First-principles data

an O vacancy near the interface of amorphous La2O3 on amorphous SiO2, 4.9 Å into the amorphous La2O3 from interface 2, at a site bonded to 4 La by TASK (remark: one site in one model; the defect moves or rebonds away from this site; a lower structure may be missing; the same calculation in HSE06 missed its lab check) => +2/+1 CTL referenced to the VBM of amorphous La2O3 3.58 eV